Within rev-vdW-DF2, Sr3InO [Pm-3m] (under biaxial strain of -2% in the (001) plane) is found to have a density of states within about 0.2 eV of the Fermi level of 0.908 states/eV per atom and a mean in-plane stress, positive in tension of -1.172 GPa.